DFT results

Calculations on Al at the Σ3(111)[1-10] coherent twin boundary in fcc Rh (substituting for Rh, 3.2 solute atoms per nm²) with LAK + Landauer transport (remark: the same calculation in r2SCAN missed its lab check on pure metals' clean boundaries; may not be converged) yield an added area-specific resistance vs. the undoped boundary of 0.231 fΩ m², a resistance–area product (RA) of 0.298 fΩ m², an average probability of electron reflection of 40.0 % and an area-normalized Landauer conductance of 1.342 ×10¹⁵ S/m².